Relaxed structures from a DFT study of interstitial Li at the Ga core of the Lomer edge dislocation in GaP (F-43m)

They can include metastable forms and reference structures, such as a clean host or a free molecule. Learned potentials proposed many of the starting structures, and made any amorphous part.

The defect in the dipole's cell (Ga280LiP280, charge +2, net moment 1 μB), relaxed in r2SCAN:
561
Lattice="19.1433 -19.3605 -1.9294 19.1434 19.3605 1.9258 0 0 15.4207" pbc="T T T"
Ga 19.167 -17.301 -0.002
P 17.365 -15.868 -0.002
P 21.182 -15.916 -0.002
Ga 19.657 -11.77 -0.001
Ga 23.494 -11.8 0
Ga 15.912 -11.675 -0.001
Ga 12.148 -11.512 -0.001
P 25.491 -10.452 -0.003
P 21.593 -10.387 -0.001
P 10.207 -10.26 0
P 14.08 -10.267 -0.001
P 17.819 -10.335 -0.001
Ga 8.289 -6.426 0
Ga 12.125 -6.426 0
Ga 15.876 -6.313 -0.002
Ga 19.598 -6.224 -0.002
Ga 23.453 -6.207 -0.002
Ga 27.38 -6.121 -0.002
Ga 31.322 -6.121 -0.002
P 10.207 -5.177 0.003
P 6.46 -5.028 0.001
P 13.955 -5.028 -0.001
P 17.66 -4.843 0
P 21.47 -4.828 -0.002
P 25.356 -4.769 -0.002
P 33.346 -4.769 -0.003
P 29.351 -4.653 -0.002
Ga 8.998 -1.176 0.002
Ga 11.417 -1.176 0.001
Ga 5.307 -0.792 0.006
Ga 15.107 -0.791 0.005
Ga 1.459 -0.716 0.001
Ga 18.956 -0.716 -0.001
Ga 22.836 -0.671 -0.002
Ga 35.866 -0.67 -0.003
Ga 26.784 -0.575 -0.002
Ga 31.918 -0.575 -0.003
P 18.787 -18.646 1.926
Ga 17.584 -14.509 1.926
Ga 21.396 -14.549 1.925
P 23.407 -13.2 1.926
P 19.543 -13.138 1.926
P 15.838 -12.997 1.927
Ga 10.208 -8.972 1.926
Ga 14.073 -8.976 1.926
Ga 17.825 -8.997 1.927
Ga 21.601 -8.997 1.925
Ga 25.486 -9.019 1.925
Ga 29.351 -9.023 1.925
P 8.27 -7.715 1.925
P 12.144 -7.714 1.925
P 15.945 -7.625 1.927
P 19.691 -7.591 1.926
P 23.531 -7.611 1.925
P 27.417 -7.559 1.925
Ga 10.207 -3.889 1.921
Ga 6.568 -3.716 1.924
Ga 13.846 -3.715 1.923
Ga 17.475 -3.486 1.926
Ga 21.291 -3.454 1.925
Ga 25.226 -3.371 1.925
Ga 33.476 -3.371 1.925
Ga 29.351 -3.221 1.925
P 8.452 -2.435 1.915
P 11.962 -2.435 1.914
P 4.913 -2.13 1.93
P 15.502 -2.13 1.928
P 19.288 -2.065 1.926
P 23.146 -2.032 1.926
P 35.556 -2.032 1.924
P 27.153 -1.927 1.925
P 31.549 -1.927 1.925
Ga 7.856 1.849 1.928
Ga 12.56 1.848 1.928
Ga 3.88 2.019 1.927
Ga 16.535 2.019 1.926
Ga 20.392 2.06 1.926
Ga 24.176 2.117 1.926
Ga 34.527 2.118 1.924
Ga 27.702 2.573 1.925
Ga 31.002 2.574 1.925
P 10.207 2.99 1.929
P 5.988 3.336 1.928
P 14.427 3.336 1.928
P 18.376 3.444 1.926
P 22.194 3.492 1.926
P 25.759 3.769 1.925
P 32.945 3.771 1.925
P 29.351 4.12 1.925
Ga 8.269 7.431 1.929
Ga 12.146 7.431 1.928
Ga 16.065 7.56 1.929
Ga 19.902 7.59 1.927
Ga 23.647 7.685 1.926
Ga 27.411 7.848 1.926
P 10.207 8.89 1.927
P 14.067 8.909 1.926
P 17.965 8.973 1.927
P 21.739 9.025 1.926
P 25.479 9.093 1.926
Ga 23.682 13.047 1.926
Ga 19.96 13.136 1.926
Ga 16.105 13.153 1.927
P 18.088 14.533 1.927
P 21.898 14.517 1.927
Ga 12.126 -6.429 3.85
P 10.207 -5.181 3.839
Ga 8.993 -1.179 3.824
Ga 11.422 -1.179 3.824
Ga 5.317 -0.785 3.848
Ga 15.099 -0.785 3.847
P 12.989 0.52 3.85
Ga 10.207 4.477 3.847
Ga 19.169 -17.301 3.852
P 17.367 -15.868 3.853
P 21.186 -15.918 3.853
Ga 19.657 -11.771 3.853
Ga 23.494 -11.8 3.851
Ga 15.911 -11.674 3.854
Ga 12.147 -11.511 3.854
P 25.492 -10.452 3.853
P 21.593 -10.387 3.853
P 10.207 -10.259 3.854
P 14.079 -10.265 3.853
P 17.82 -10.336 3.854
Ga 8.289 -6.429 3.85
Ga 15.875 -6.311 3.855
Ga 19.598 -6.224 3.853
Ga 23.453 -6.207 3.852
Ga 27.38 -6.121 3.852
Ga 31.322 -6.121 3.852
P 6.465 -5.022 3.853
P 13.95 -5.022 3.852
P 17.658 -4.842 3.852
P 21.469 -4.827 3.853
P 25.355 -4.769 3.853
P 33.347 -4.769 3.852
P 29.351 -4.653 3.852
Ga 1.463 -0.714 3.854
Ga 18.952 -0.714 3.852
Ga 22.834 -0.67 3.853
Ga 35.868 -0.67 3.852
Ga 26.784 -0.575 3.853
Ga 31.919 -0.575 3.852
P 7.426 0.52 3.85
P 3.518 0.671 3.854
P 16.897 0.671 3.853
P 20.771 0.714 3.853
P 24.657 0.785 3.853
P 34.045 0.786 3.852
P 28.232 1.293 3.852
P 30.472 1.295 3.852
Ga 6.154 4.724 3.854
Ga 14.261 4.724 3.854
Ga 18.162 4.811 3.854
Ga 21.975 4.851 3.854
Ga 25.659 5.089 3.853
Ga 33.044 5.09 3.852
Ga 29.351 5.364 3.853
P 8.247 5.979 3.853
P 12.168 5.979 3.853
P 16.151 6.16 3.855
P 20.016 6.222 3.854
P 23.721 6.363 3.853
P 27.418 6.569 3.853
P 31.285 6.569 3.852
Ga 14.072 10.342 3.854
Ga 17.958 10.362 3.854
Ga 21.733 10.363 3.855
Ga 25.485 10.383 3.853
P 16.028 11.749 3.854
P 23.613 11.736 3.854
P 12.141 11.802 3.854
P 19.868 11.769 3.854
Ga 18.267 15.907 3.854
Ga 22.083 15.874 3.853
P 20.27 17.296 3.854
P 8.469 -2.446 5.744
P 11.945 -2.447 5.744
P 18.79 -18.646 5.781
Ga 17.584 -14.509 5.781
Ga 21.396 -14.549 5.779
P 23.406 -13.198 5.779
P 19.543 -13.138 5.78
P 15.838 -12.996 5.781
Ga 10.207 -8.973 5.781
Ga 14.072 -8.976 5.78
Ga 17.826 -8.998 5.781
Ga 21.601 -8.998 5.78
Ga 25.486 -9.018 5.779
Ga 29.351 -9.022 5.779
P 8.271 -7.713 5.779
P 12.143 -7.713 5.778
P 15.945 -7.625 5.78
P 19.69 -7.591 5.78
P 23.53 -7.611 5.78
P 27.417 -7.558 5.78
Ga 10.207 -3.924 5.768
Ga 6.556 -3.722 5.784
Ga 13.86 -3.721 5.783
Ga 17.474 -3.489 5.779
Ga 21.289 -3.454 5.78
Ga 25.225 -3.371 5.78
Ga 33.477 -3.372 5.78
Ga 29.351 -3.222 5.78
P 4.917 -2.124 5.777
P 15.499 -2.123 5.776
P 19.284 -2.063 5.78
P 23.144 -2.032 5.78
P 35.558 -2.032 5.779
P 27.152 -1.927 5.78
P 31.55 -1.927 5.78
Ga 7.872 1.849 5.764
Ga 12.544 1.848 5.764
Ga 3.887 2.019 5.778
Ga 16.529 2.019 5.777
Ga 20.389 2.059 5.78
Ga 24.175 2.117 5.781
Ga 34.528 2.118 5.779
Ga 27.702 2.573 5.78
Ga 31.002 2.574 5.78
P 10.207 2.999 5.774
P 5.998 3.332 5.782
P 14.417 3.332 5.781
P 18.372 3.443 5.781
P 22.192 3.491 5.781
P 25.758 3.769 5.781
P 32.945 3.77 5.78
P 29.351 4.119 5.78
Ga 8.27 7.431 5.778
Ga 12.145 7.43 5.778
Ga 16.064 7.56 5.78
Ga 19.902 7.589 5.781
Ga 23.648 7.685 5.781
Ga 27.411 7.848 5.78
P 10.207 8.89 5.782
P 14.067 8.908 5.782
P 17.965 8.972 5.782
P 21.739 9.024 5.781
P 25.479 9.094 5.78
Ga 23.683 13.049 5.782
Ga 19.961 13.136 5.781
Ga 16.106 13.153 5.782
P 18.089 14.533 5.781
P 21.9 14.518 5.78
Ga 19.165 -17.302 7.709
P 17.365 -15.868 7.708
P 21.18 -15.916 7.708
Ga 19.657 -11.771 7.708
Ga 23.494 -11.799 7.706
Ga 15.911 -11.674 7.708
Ga 12.147 -11.512 7.709
P 25.491 -10.45 7.707
P 21.593 -10.387 7.707
P 10.207 -10.259 7.709
P 14.079 -10.265 7.708
P 17.82 -10.337 7.708
Ga 8.289 -6.434 7.708
Ga 12.125 -6.434 7.707
Ga 15.878 -6.316 7.708
Ga 19.598 -6.226 7.708
Ga 23.453 -6.207 7.708
Ga 27.38 -6.121 7.708
Ga 31.322 -6.121 7.707
P 10.207 -5.181 7.703
P 6.463 -5.027 7.708
P 13.951 -5.026 7.707
P 17.658 -4.842 7.707
P 21.469 -4.827 7.708
P 25.355 -4.769 7.708
P 33.347 -4.769 7.707
P 29.351 -4.654 7.708
Ga 8.905 -1.279 7.705
Ga 11.509 -1.278 7.705
Ga 5.309 -0.799 7.705
Ga 15.106 -0.798 7.704
Ga 1.465 -0.717 7.709
Ga 18.95 -0.717 7.708
Ga 22.832 -0.671 7.708
Ga 35.87 -0.671 7.707
Ga 26.783 -0.576 7.708
Ga 31.919 -0.575 7.707
P 7.451 0.514 7.698
P 12.964 0.514 7.698
P 3.524 0.673 7.708
P 16.891 0.673 7.707
P 20.768 0.714 7.708
P 24.656 0.785 7.708
P 34.047 0.786 7.707
P 28.232 1.293 7.708
P 30.473 1.295 7.708
Ga 10.206 4.489 7.678
Ga 6.151 4.728 7.701
Ga 14.264 4.727 7.701
Ga 18.163 4.811 7.707
Ga 21.975 4.851 7.708
Ga 25.659 5.089 7.708
Ga 33.044 5.091 7.707
Ga 29.351 5.364 7.708
P 8.246 5.981 7.71
P 12.168 5.98 7.71
P 16.152 6.162 7.708
P 20.016 6.222 7.708
P 23.722 6.363 7.708
P 27.418 6.569 7.708
P 31.284 6.57 7.707
Ga 14.073 10.343 7.708
Ga 17.958 10.362 7.709
Ga 21.732 10.362 7.708
Ga 25.486 10.383 7.707
P 16.028 11.749 7.709
P 23.613 11.734 7.708
P 12.141 11.802 7.709
P 19.868 11.769 7.708
Ga 18.269 15.906 7.708
Ga 22.084 15.871 7.707
P 20.275 17.297 7.708
P 18.786 -18.646 9.636
Ga 17.583 -14.509 9.636
Ga 21.394 -14.549 9.636
P 23.404 -13.196 9.634
P 19.542 -13.137 9.635
P 15.837 -12.996 9.636
Ga 10.207 -8.974 9.637
Ga 14.072 -8.977 9.636
Ga 17.827 -8.999 9.635
Ga 21.601 -8.998 9.635
Ga 25.486 -9.018 9.636
Ga 29.351 -9.022 9.636
P 8.271 -7.714 9.637
P 12.143 -7.713 9.637
P 15.946 -7.627 9.635
P 19.69 -7.592 9.636
P 23.53 -7.611 9.635
P 27.417 -7.558 9.635
Ga 10.207 -3.942 9.646
Ga 6.552 -3.732 9.637
Ga 13.861 -3.731 9.635
Ga 17.477 -3.493 9.637
Ga 21.29 -3.455 9.636
Ga 25.225 -3.372 9.635
Ga 33.477 -3.372 9.635
Ga 29.351 -3.222 9.635
P 4.916 -2.13 9.634
P 15.498 -2.13 9.633
P 19.284 -2.064 9.636
P 23.144 -2.032 9.636
P 35.558 -2.032 9.635
P 27.152 -1.927 9.635
P 31.55 -1.927 9.635
Ga 7.809 1.848 9.622
Ga 12.604 1.847 9.622
Ga 3.874 2.016 9.637
Ga 16.542 2.016 9.636
Ga 20.393 2.059 9.636
Ga 24.176 2.117 9.636
Ga 34.526 2.118 9.634
Ga 27.702 2.573 9.635
Ga 31.002 2.574 9.635
P 10.208 3.013 9.641
P 5.974 3.346 9.634
P 14.44 3.345 9.634
P 18.379 3.444 9.636
P 22.195 3.492 9.636
P 25.759 3.769 9.635
P 32.945 3.771 9.635
P 29.352 4.12 9.635
Ga 8.269 7.435 9.636
Ga 12.146 7.435 9.635
Ga 16.065 7.561 9.635
Ga 19.902 7.589 9.636
Ga 23.648 7.685 9.635
Ga 27.411 7.848 9.635
P 10.208 8.892 9.637
P 14.068 8.91 9.636
P 17.966 8.973 9.636
P 21.739 9.024 9.635
P 25.48 9.095 9.635
Ga 23.679 13.044 9.635
Ga 19.96 13.134 9.636
Ga 16.106 13.153 9.637
P 18.09 14.533 9.636
P 21.9 14.518 9.635
P 8.469 -2.463 9.662
P 11.944 -2.462 9.662
Ga 19.163 -17.301 11.565
P 17.363 -15.867 11.563
P 21.175 -15.914 11.564
Ga 19.657 -11.771 11.563
Ga 23.494 -11.799 11.564
Ga 15.911 -11.674 11.564
Ga 12.147 -11.512 11.564
P 25.49 -10.45 11.564
P 21.593 -10.387 11.563
P 10.207 -10.259 11.565
P 14.079 -10.265 11.564
P 17.82 -10.336 11.564
Ga 8.287 -6.436 11.569
Ga 12.126 -6.435 11.568
Ga 15.878 -6.316 11.563
Ga 19.599 -6.226 11.564
Ga 23.453 -6.207 11.563
Ga 27.38 -6.121 11.563
Ga 31.322 -6.121 11.563
P 10.207 -5.188 11.58
P 6.462 -5.03 11.567
P 13.951 -5.029 11.566
P 17.659 -4.844 11.565
P 21.469 -4.828 11.564
P 25.355 -4.769 11.563
P 33.347 -4.769 11.563
P 29.351 -4.653 11.563
Ga 8.967 -1.233 11.589
Ga 11.447 -1.231 11.589
Ga 5.287 -0.811 11.572
Ga 15.126 -0.81 11.571
Ga 1.459 -0.718 11.567
Ga 18.956 -0.718 11.565
Ga 22.835 -0.671 11.564
Ga 35.867 -0.671 11.562
Ga 26.784 -0.576 11.563
Ga 31.918 -0.575 11.563
P 7.427 0.523 11.568
P 12.988 0.523 11.568
P 3.516 0.672 11.566
P 16.899 0.672 11.565
P 20.772 0.714 11.564
P 24.658 0.785 11.564
P 34.045 0.786 11.562
Li 10.202 1.245 11.584
P 28.233 1.293 11.563
P 30.473 1.295 11.563
Ga 10.21 4.511 11.573
Ga 6.15 4.732 11.565
Ga 14.267 4.73 11.564
Ga 18.165 4.811 11.564
Ga 21.976 4.851 11.564
Ga 25.66 5.089 11.563
Ga 33.043 5.091 11.562
Ga 29.352 5.364 11.563
P 8.242 5.987 11.566
P 12.174 5.988 11.566
P 16.155 6.164 11.563
P 20.017 6.223 11.563
P 23.722 6.364 11.563
P 27.418 6.569 11.563
P 31.284 6.57 11.562
Ga 14.072 10.343 11.565
Ga 17.957 10.362 11.564
Ga 21.732 10.361 11.563
Ga 25.486 10.383 11.563
P 16.028 11.749 11.564
P 23.612 11.733 11.563
P 12.141 11.802 11.565
P 19.868 11.768 11.564
Ga 18.268 15.905 11.564
Ga 22.08 15.866 11.564
P 20.274 17.296 11.563
P 18.784 -18.646 13.492
Ga 17.583 -14.509 13.491
Ga 21.394 -14.548 13.493
P 23.403 -13.195 13.492
P 19.541 -13.137 13.491
P 15.837 -12.996 13.492
Ga 10.207 -8.973 13.493
Ga 14.074 -8.978 13.493
Ga 17.826 -8.999 13.491
Ga 21.601 -8.998 13.491
Ga 25.486 -9.017 13.492
Ga 29.351 -9.022 13.492
P 8.27 -7.716 13.496
P 12.145 -7.716 13.496
P 15.946 -7.626 13.492
P 19.691 -7.592 13.492
P 23.53 -7.611 13.491
P 27.417 -7.558 13.491
Ga 10.207 -3.903 13.502
Ga 6.565 -3.725 13.494
Ga 13.849 -3.724 13.493
Ga 17.478 -3.491 13.493
Ga 21.292 -3.455 13.491
Ga 25.226 -3.372 13.491
Ga 33.476 -3.372 13.491
Ga 29.351 -3.221 13.491
P 8.453 -2.445 13.511
P 11.961 -2.445 13.51
P 4.913 -2.135 13.501
P 15.501 -2.134 13.5
P 19.288 -2.066 13.492
P 23.146 -2.033 13.491
P 35.556 -2.032 13.49
P 27.153 -1.927 13.491
P 31.549 -1.927 13.49
Ga 7.789 1.847 13.524
Ga 12.622 1.848 13.523
Ga 3.866 2.016 13.498
Ga 16.549 2.016 13.497
Ga 20.396 2.059 13.492
Ga 24.178 2.117 13.491
Ga 34.525 2.118 13.49
Ga 27.703 2.573 13.49
Ga 31.002 2.574 13.49
P 10.207 3.008 13.498
P 14.451 3.35 13.493
P 5.963 3.351 13.494
P 18.383 3.446 13.492
P 22.196 3.492 13.491
P 25.76 3.769 13.491
P 32.944 3.771 13.49
P 29.352 4.12 13.49
Ga 8.269 7.435 13.495
Ga 12.147 7.435 13.496
Ga 16.065 7.561 13.493
Ga 19.902 7.589 13.492
Ga 23.648 7.685 13.491
Ga 27.411 7.848 13.491
P 10.207 8.892 13.493
P 14.068 8.91 13.493
P 17.966 8.973 13.492
P 21.739 9.024 13.491
P 25.48 9.095 13.491
Ga 23.68 13.044 13.49
Ga 19.959 13.134 13.492
Ga 16.105 13.153 13.492
P 18.089 14.533 13.492
P 21.899 14.516 13.492
P 7.415 0.512 15.433
P 13 0.513 15.431
P 3.513 0.668 15.423
P 16.902 0.669 15.421
P 20.774 0.714 15.419
P 24.659 0.785 15.419
P 34.044 0.786 15.417
P 28.233 1.293 15.418
P 30.472 1.295 15.418
Ga 6.147 4.729 15.429
Ga 14.268 4.728 15.428
Ga 18.165 4.812 15.421
Ga 21.976 4.851 15.419
Ga 25.66 5.089 15.418
Ga 33.043 5.091 15.418
Ga 29.351 5.365 15.418
P 8.245 5.98 15.419
P 12.169 5.979 15.419
P 16.155 6.164 15.421
P 20.018 6.223 15.42
P 23.722 6.363 15.418
P 27.418 6.569 15.418
P 31.284 6.57 15.418
Ga 14.073 10.343 15.421
Ga 17.957 10.362 15.42
Ga 21.732 10.361 15.419
Ga 25.484 10.382 15.42
P 16.028 11.749 15.42
P 23.612 11.733 15.419
P 12.141 11.802 15.42
P 19.867 11.768 15.42
Ga 18.266 15.906 15.42
Ga 22.08 15.869 15.421
P 20.27 17.295 15.42
Ga 10.207 4.485 15.454
